Simulation summary

MgCN2 (P63/mmc), interstitial Mg | r2SCAN with HSE06 band edges | FWHM at room temperature of the luminescence from electron capture by a centre of charge +2: 0.77 eV